We ran HSE06 on Ga₄NP₂Sb (P4̄m2) and found that its theoretical E_g^dir is 0.429 eV, its G_VRH is 52.45 GPa, its Young's modulus (Voigt–Reuss–Hill average) is 131.8 GPa, its stiffness matrix element C11 is 174.7 GPa, its stiffness matrix element C12 is 39.09 GPa and its stiffness matrix element C13 is 64.06 GPa.
We ran r2SCAN on silica (C222₁) (+1.2% [100]/[010] shear strain) and found that its static relative permittivity is 3.9. Measurements on unstrained SiO2 (amorphous, silica glass) find a static permittivity of 3.8 (298 K).
We ran SG4 on Rb₃Se₆Si₂Tl (P1) (remark: doubtful) and found that its harmonic mean of the directional hole effective masses is 1.592 m_e.
We ran r2SCAN+SOC on Cu₂Ga₃ (P3̄m1) (lattice parameters set to Cu₂Al₃ values) and found that its theoretical band gap is 0.00 eV.
When Al₆Ga₂GdLa (Amm2) is calculated with r2SCAN, the net magnetic moment μ is 0.73 μB per atom.
When Mg₂S₅Sn₃ (R3̄m) is calculated with HSE06, the ΔE_f is -0.79 eV per atom.
We ran r2SCAN on P2O2S (P-3m1) and found that its theoretical band gap is 0.00 eV.
We ran HSE06 on BiFe₂O₈Sb (Immm) (uniaxially strained by +2.4% along [100], zero transverse strain) (remark: doubtful: the k-points may have missed a band edge, or a crossing of bands) and found that its theoretical band gap is 1.96 eV.
When BiGaO₃ (R3̄) is calculated with r2SCAN+D3(BJ), the lattice parameter a is 5.130 Å, the c-axis lattice parameter is 19.23 Å, the density ρ is 7.429 g cm⁻³ and the mean nearest-neighbour (NN) spacing is 1.994 Å.
When F₂N₂O₆Ti (P3̄) is calculated with r2SCAN+D3(BJ) (remark: doubtful), the electron effective mass is 5.98 m_e.
When AgPtScZn (F4̄3m) is calculated with MS1, the volume per atom is 16.4 Å³ per atom.
When B2NAs (P-4m2) is calculated with r2SCAN, the theoretical E_g^dir is 0.154 eV.
We ran PBEsol on C₂CaN₂Se₂ (C2/c) and found that its wavenumber of the lowest-lying optical phonon at the Brillouin zone centre (negative if imaginary) is 41.90 1/cm.
When Mo₆NbW₃ (Amm2) is calculated with r2SCAN, the average distance between Nb and its 8 nearest neighbours is 2.756 Å.
When Hf₂S₃Se₅Sn₂ (Cm) is calculated with rev-vdW-DF2, the ΔE_f is -0.95 eV per atom.
When Cu₄Sb (I4/m) is calculated with LDA, the volume per atom is 13.2 Å³ per atom.